First-principles data

Q: What does r2SCAN + spin-orbit coupling give for hole carriers in strontium aluminosilicate (C2/c) (remark: The holes are so heavy that they may hop rather than move in bands, which the calculation assumes)?
A: The highest power factor over relaxation time (300 K) is 4.2 ×10¹⁰ W/(m K² s), the highest power factor over relaxation time (600 K) is 4.0 ×10¹⁰ W/(m K² s) and the highest power factor over relaxation time (900 K) is 5.1 ×10¹⁰ W/(m K² s).

Task: estimate the DFT-r2SCAN result for AgIn(SO4)2 (C2/m).
Answer: volume 13.6 Å³ per atom

Task: estimate the DFT-r2SCAN result for LaSb3O9 (Cmcm).
Answer: highest mode slope 6.0 cm-1/GPa, highest mode Gruneisen parameter 1.03, least Gruneisen parameter of modes from 50 cm-1 -5.4 and bulk modulus 150 GPa

Task: estimate the r2SCAN+rVV10 result for Ag2MnSnTe4 (I-42m).
Answer: rms displacement along one axis at 298 K (Ag) 0.194 Å, rms displacement along one axis at 298 K (Mn) 0.149 Å, rms displacement along one axis at 298 K (Sn) 0.127 Å and rms displacement along one axis at 298 K (Te) 0.145 Å